non-crystalline Ga-Zn oxide of metal composition Ga:Zn = 1:5, O atom (bonded to 4 Zn; 2.39 Å from the defect) at an O vacancy holding two H (charge 0; as two H on metals; the missing O was bonded to 1 Ga and 3 Zn; nearest metals Ga at 1.6 Å, Zn at 2.1 Å, Zn at 2.2 Å, Zn at 3.0 Å and Zn at 3.5 Å) by HSE06 on r²SCAN geometries (remark: such values missed their lab check; a learned potential made the glass; includes a lasting rearrangement of the glass) -> nuclear quadrupole coupling constant C_Q of ¹⁷O -1.25 MHz
amorphous Ga-Zn oxide (Ga:Zn = 2:1), O atom (bonded to 3 Zn; 2.96 Å from the defect) at interstitial H (charge -1; as H on metal; nearest metals Ga at 1.6 Å, Zn at 1.8 Å, Zn at 3.0 Å, Ga at 3.4 Å and Ga at 3.4 Å) by LAK on r²SCAN geometries (remark: such values missed their lab check; a learned potential made the glass; usually not the lowest form at this charge) -> nuclear quadrupole coupling constant C_Q of ¹⁷O -2.28 MHz
amorphous In-Zn oxide (In:Zn = 5:1), O atom (bonded to 3 In; 2.57 Å from the defect) at an O vacancy holding one H (charge -1; as H on metal; the missing O was bonded to 4 In; nearest metals In at 2.0 Å, In at 2.2 Å, In at 2.3 Å, In at 2.4 Å and Zn at 3.3 Å) by r²SCAN (remark: such values missed their lab check; a learned potential made the glass; it may ionize in a larger cell; metals trap two of the electrons, and in HSE06 such forms are almost never as stable as charge +1) -> nuclear quadrupole coupling constant C_Q of ¹⁷O 2.10 MHz, quadrupolar asymmetry parameter η_Q 0.44
amorphous mixed oxide of indium, gallium and zinc in the atomic proportions 2:1:1, O atom (bonded to 4 In; 2.38 Å from the defect) at an O vacancy with one H 2.6 Å away (charge -1; as H on metal; the missing O was bonded to 3 In; the metals nearest to the vacant site are In at 1.7 Å, In at 1.8 Å, In at 2.3 Å, In at 3.1 Å and Ga at 3.4 Å) by LAK on r²SCAN geometries (remark: such values missed their lab check; a learned potential made the glass; it may ionize in a larger cell; metals trap two of the electrons, and in HSE06 such forms are almost never as stable as charge +1; the sign means little, as η is near 1) -> nuclear quadrupole coupling constant C_Q of ¹⁷O 1.99 MHz
amorphous mixed oxide of indium, gallium and zinc in the atomic proportions 2:1:2, O atom (bonded to 1 In, 1 Ga and 1 Zn; 3.23 Å from the defect) at an O vacancy (charge +2; the missing O was bonded to 2 In and 1 Ga; nearest metals Ga at 2.0 Å, In at 2.2 Å, In at 2.5 Å, Ga at 3.3 Å and Zn at 3.6 Å) by r²SCAN (remark: such values missed their lab check; a learned potential made the glass; includes a lasting rearrangement of the glass) -> nuclear quadrupole coupling constant C_Q of ¹⁷O 4.68 MHz, quadrupolar asymmetry parameter η_Q 0.86
non-crystalline Ga-Zn oxide of metal composition Ga:Zn = 1:1, O atom (bonded to 2 Ga and 1 Zn at 1.83 to 1.99 Å), defect-free quenched configuration #5 by r²SCAN with semicore states (remark: such values missed their lab check; a learned potential made the glass) -> nuclear quadrupole coupling constant C_Q of ¹⁷O 4.68 MHz
non-crystalline In-Ga oxide of metal composition In:Ga = 2:1, O atom (bonded to 3 In and 1 Ga; 3.48 Å from the defect) at interstitial H (charge -1; as H on metal; nearest metals In at 1.8 Å, In at 2.0 Å, Ga at 2.7 Å, In at 3.5 Å and In at 3.6 Å) by r²SCAN (remark: such values missed their lab check; a learned potential made the glass; usually not the lowest form at this charge; includes a lasting rearrangement of the glass) -> nuclear quadrupole coupling constant C_Q of ¹⁷O 3.03 MHz, quadrupolar asymmetry parameter η_Q 0.67
amorphous mixed oxide of indium, gallium and zinc in the atomic proportions 1:3:6, O atom (bonded to 2 In and 2 Zn; 3.31 Å from the defect) at an O vacancy (charge +2; the missing O was bonded to 2 Ga and 1 Zn; nearest metals Ga at 1.8 Å, Zn at 1.9 Å, Ga at 2.7 Å, In at 3.1 Å and Zn at 3.1 Å) by HSE06 on r²SCAN geometries (remark: such values missed their lab check; a learned potential made the glass) -> nuclear quadrupole coupling constant C_Q of ¹⁷O 3.80 MHz
non-crystalline Ga-Zn oxide of metal composition Ga:Zn = 1:2, O atom (bonded to 1 Ga and 2 Zn; to 1 Ga and 3 Zn without the defect; 2.76 Å from the defect) at an O vacancy with one H 2.8 Å away (charge -1; as H on metal; the missing O was bonded to 3 Ga; the metals nearest to the vacant site are Ga at 1.5 Å, Ga at 1.6 Å, Ga at 2.5 Å, Zn at 3.3 Å and Zn at 3.7 Å) by LAK on r²SCAN geometries (remark: such values missed their lab check; a learned potential made the glass; metals trap two of the electrons, and in HSE06 such forms are almost never as stable as charge +1) -> nuclear quadrupole coupling constant C_Q of ¹⁷O 4.96 MHz
amorphous In-Ga-Zn oxide (In:Ga:Zn = 3:2:1), O atom (bonded to 3 In and 1 Zn at 2.00 to 2.22 Å), defect-free, quenched sample 5 by LAK on r²SCAN geometries (remark: such values missed their lab check; a learned potential made the glass) -> nuclear quadrupole coupling constant C_Q of ¹⁷O 0.96 MHz
non-crystalline In-Zn oxide of metal composition In:Zn = 1:2, O atom (bonded to 1 In and 3 Zn at 1.97 to 2.44 Å), defect-free quenched configuration #3 by r²SCAN with semicore states (remark: such values missed their lab check; a learned potential made the glass) -> nuclear quadrupole coupling constant C_Q of ¹⁷O 2.68 MHz
amorphous In-Zn oxide (In:Zn = 2:1), O atom (bonded to 4 In; 3.54 Å from the defect) at an O vacancy (charge 0; the missing O was bonded to 4 In; nearest metals In at 1.7 Å, In at 2.4 Å, In at 2.5 Å, In at 2.8 Å and Zn at 3.7 Å) by LAK on r²SCAN geometries (remark: such values missed their lab check; a learned potential made the glass; includes a lasting rearrangement of the glass) -> nuclear quadrupole coupling constant C_Q of ¹⁷O -2.35 MHz
amorphous mixed oxide of indium, gallium and zinc in the atomic proportions 3:1:1, O atom (bonded to 1 In, 1 Ga and 1 Zn; 2.68 Å from the defect) at interstitial H (charge -1; as a hydroxyl; nearest metals Ga at 2.6 Å, Ga at 2.7 Å, In at 2.7 Å, In at 2.8 Å and In at 3.2 Å) by HSE06 on r²SCAN geometries (remark: such values missed their lab check; a learned potential made the glass; metals trap two of the electrons, and in HSE06 such forms are almost never as stable as charge +1) -> nuclear quadrupole coupling constant C_Q of ¹⁷O 4.77 MHz
non-crystalline In-Zn oxide of metal composition In:Zn = 1:5, O atom (bonded to 2 In and 2 Zn; 3.24 Å from the defect) at an O vacancy (charge +2; the missing O was bonded to 1 In and 3 Zn; nearest metals Zn at 2.4 Å, Zn at 2.5 Å, Zn at 2.7 Å, Zn at 3.1 Å and In at 3.1 Å) by HSE06 on r²SCAN geometries (remark: such values missed their lab check; a learned potential made the glass; includes a lasting rearrangement of the glass) -> nuclear quadrupole coupling constant C_Q of ¹⁷O 3.96 MHz
non-crystalline In-Ga oxide of metal composition In:Ga = 1:5, O atom (bonded to 3 Ga; 3.87 Å from the defect) at an O vacancy holding one H (charge -1; as H on metal; the missing O was bonded to 3 Ga; nearest metals Ga at 2.0 Å, Ga at 2.2 Å, Ga at 2.2 Å, Ga at 3.4 Å and In at 3.5 Å) by r²SCAN (remark: such values missed their lab check; a learned potential made the glass; it may ionize in a larger cell; metals trap two of the electrons, and in HSE06 such forms are almost never as stable as charge +1) -> nuclear quadrupole coupling constant C_Q of ¹⁷O 5.92 MHz, quadrupolar asymmetry parameter η_Q 0.25
amorphous mixed oxide of indium, gallium and zinc in the atomic proportions 1:4:1, O atom (bonded to 2 In and 2 Ga; 2.94 Å from the defect) at an O vacancy (charge 0; the missing O was bonded to 2 Ga and 1 Zn; nearest metals Ga at 1.5 Å, Ga at 1.6 Å, Zn at 2.2 Å, Zn at 3.6 Å and Zn at 3.6 Å) by LAK on r²SCAN geometries (remark: such values missed their lab check; a learned potential made the glass) -> nuclear quadrupole coupling constant C_Q of ¹⁷O 4.60 MHz
non-crystalline Ga-Zn oxide of metal composition Ga:Zn = 5:1, O atom (bonded to 2 Ga and 1 Zn; 3.46 Å from the defect) at an O vacancy (charge 0; the missing O was bonded to 3 Ga; nearest metals Ga at 1.5 Å, Ga at 1.8 Å, Ga at 2.4 Å, Zn at 3.2 Å and Ga at 3.5 Å) by r²SCAN (remark: such values missed their lab check; a learned potential made the glass) -> nuclear quadrupole coupling constant C_Q of ¹⁷O 5.79 MHz, quadrupolar asymmetry parameter η_Q 0.46
amorphous In₂O₃, O atom (bonded to 4 In; 3.07 Å from the defect) at interstitial H (charge -1; as a hydroxyl; nearest metals In at 2.3 Å, In at 2.6 Å, In at 2.7 Å, In at 2.9 Å and In at 3.0 Å) by LAK on r²SCAN geometries (remark: such values missed their lab check; a learned potential made the glass; metals trap two of the electrons, and in HSE06 such forms are almost never as stable as charge +1; includes a lasting rearrangement of the glass) -> nuclear quadrupole coupling constant C_Q of ¹⁷O 1.45 MHz
amorphous InGaZnO₄, O atom (bonded to 2 In, 1 Ga and 1 Zn; 2.72 Å from the defect) at an O vacancy holding one H (charge -1; as H on metal; the missing O was bonded to 3 In and 1 Zn; nearest metals In at 1.7 Å, Zn at 1.7 Å, In at 2.1 Å, In at 2.5 Å and Ga at 3.6 Å) by r²SCAN (remark: such values missed their lab check; a learned potential made the glass; it may ionize in a larger cell; metals trap two of the electrons, and in HSE06 such forms are almost never as stable as charge +1; the sign means little, as η is near 1) -> nuclear quadrupole coupling constant C_Q of ¹⁷O 2.49 MHz, quadrupolar asymmetry parameter η_Q 0.97
amorphous mixed oxide of indium, gallium and zinc in the atomic proportions 3:1:2, O atom (bonded to 3 In and 1 Zn; 3.51 Å from the defect) at an O vacancy (charge 0; the missing O was bonded to 2 In, 1 Ga and 1 Zn; nearest metals In at 1.7 Å, Ga at 1.8 Å, In at 2.7 Å, Zn at 2.7 Å and Ga at 3.6 Å) by HSE06 on r²SCAN geometries (remark: such values missed their lab check; a learned potential made the glass) -> nuclear quadrupole coupling constant C_Q of ¹⁷O -2.45 MHz
amorphous Ga₂O₃, O atom (bonded to 3 Ga; 3.67 Å from the defect) at an O vacancy (charge +2; the missing O was bonded to 3 Ga; nearest metals Ga at 1.9 Å, Ga at 1.9 Å, Ga at 2.0 Å, Ga at 3.1 Å and Ga at 3.2 Å) by r²SCAN (remark: such values missed their lab check; a learned potential made the glass) -> nuclear quadrupole coupling constant C_Q of ¹⁷O 5.94 MHz, quadrupolar asymmetry parameter η_Q 0.23
amorphous In-Zn oxide (In:Zn = 1:3), O atom (bonded to 1 In and 3 Zn; 3.86 Å from the defect) at interstitial H (charge +1; as a hydroxyl; nearest metals Zn at 2.4 Å, Zn at 2.5 Å, In at 2.6 Å, In at 2.7 Å and In at 2.7 Å) by LAK on r²SCAN geometries (remark: such values missed their lab check; a learned potential made the glass) -> nuclear quadrupole coupling constant C_Q of ¹⁷O 2.02 MHz
non-crystalline In-Ga oxide of metal composition In:Ga = 1:2, O atom (bonded to 3 Ga; to 1 In and 3 Ga without the defect; 2.37 Å from the defect) at an O vacancy holding two H (charge +2; as one H on metal and a hydroxyl; the missing O was bonded to 3 Ga; nearest metals Ga at 2.0 Å, Ga at 2.1 Å, Ga at 2.3 Å, Ga at 2.8 Å and Ga at 3.1 Å) by HSE06 on r²SCAN geometries (remark: such values missed their lab check; a learned potential made the glass) -> nuclear quadrupole coupling constant C_Q of ¹⁷O 5.21 MHz
amorphous mixed oxide of indium, gallium and zinc in the atomic proportions 2:1:3, O atom (bonded to 2 In and 2 Zn; to 1 In and 2 Zn without the defect; 2.96 Å from the defect) at an O vacancy holding one H (charge -1; as H on metal; the missing O was bonded to 1 In and 3 Zn; nearest metals In at 1.6 Å, Zn at 2.0 Å, Zn at 2.0 Å, Zn at 2.2 Å and Zn at 3.1 Å) by HSE06 on r²SCAN geometries (remark: such values missed their lab check; a learned potential made the glass; it may ionize in a larger cell; metals trap two of the electrons, and in HSE06 such forms are almost never as stable as charge +1) -> nuclear quadrupole coupling constant C_Q of ¹⁷O 4.68 MHz